Computed values

- Nb on W's site beside C on Se's site in free-standing monolayer 2H-WSe2: HSE06 most stable charge state for EF at midgap -1 e, highest stable charge state 0.00 e, lowest stable charge state -1 e